First-principles data

We ran r²SCAN on r²SCAN+rVV10 geometries on a surface Al atom (bonded to 3 O, and to N of the adsorbate; 0.5 Å above the adsorbate-free surface's top heavy atom) beside the adsorbed product of the step SiH3* → SiH2* + H* (earlier: SiH3(NiPr2) dissociates at its bond to NiPr2) on bare α-Al2O3(0001) (coverage 0.73 per nm²) (remark: the product may have lower forms) and found that its ground-state Bader charge of Al is 2.46 e and its final-state Bader charge of Al, including the core-hole charge is 2.88 e.

We ran DFT-r2SCAN on cleavage along a (111) plane doped with Al at Ir sites in Ir (space group Fm-3m) (Γ_Al = 3.91 nm⁻² (1 per 4 primitive 2D cells), cell charge q = 0, cleavage between atomic planes spaced by 2.22 Å, pre-cleavage state with Al in the host) and found that its Al Bader charge is 2.25 e, its minimum Al-Ir distance is 2.715 Å and its length increase ΔL perpendicular to the sheet is 0.01 Å.

We ran r²SCAN on r²SCAN+rVV10 geometries on an Al atom (bonded to 2 C, and to N of the surface) of intact adsorbed AlEt3 on clean AlN(10-10) (coverage 1.08 × 10¹⁴ cm⁻²) (remark: partly dissociated, with a bond stretched by over 18%; at best metastable, as a reacted form is lower) and found that its ground-state Bader charge of Al is 2.30 e, its final-state Bader charge of Al, including the core-hole charge is 2.31 e and its ΔN_Bader of the adsorbate (core-hole state minus ground state, overestimates charge transfer) is 0.28.

When an added Al atom in TiSi (space group Pnma) (in a Si site, the original Si pushed off it) is calculated with DFT-r2SCAN, the Al Bader charge is 1.04 e, the atomic magnetic moment of aluminum is 0 μB, the relaxation volume is 21.2 Å3, the minimum Al-Si distance is 2.35 Å and the minimum Al-Ti distance is 2.62 Å.